Computed values

We ran PBEsol on the Mn_Hf defect (site 2 of 2) in monoclinic hafnium titanium carbide (Hf4TiC5) in C2/m (1 out of 12) and found that its substitution energy is 3.59 eV.

When the neutral V_Si defect (site 2 of 5) in tetragonal MoW2GeSi5 in I4mm (36-atom supercell) is calculated with PBEsol, the electronic DOS in a window of about ±0.4 eV centered on the Fermi energy is 0.282 states/eV per atom.